Within r²SCAN, cleavage fracture on a (111) plane decorated with Al_Cu substitutional defects in Cu in Fm-3m, #225 (Γ_Al = 4.52 nm⁻² (1 per 4 primitive 2D cells), cell charge q = 0, cleaved between atomic planes spaced by 2.06 Å) is found to have a traction (at a rigid opening of 0.25 Å) of 18.4 GPa, a traction (at a rigid opening of 0.45 Å) of 21.7 GPa, a traction (at a rigid opening of 0.65 Å) of 20.6 GPa, a traction (at a rigid opening of 0.9 Å) of 17.0 GPa, a traction (at a rigid opening of 1.4 Å) of 9.99 GPa and a traction (at a rigid opening of 2.2 Å) of 3.40 GPa.
Within r²SCAN, cleavage through a sheet of As on Al sites in the (111) plane of Al in Fm-3m (3.63 As per nm² or 1 per 4 primitive cells of the plane, neutral cell, cut between atomic planes 2.30 Å apart) is found to have a traction (at a rigid opening of 2.2 Å) of 2.25 GPa.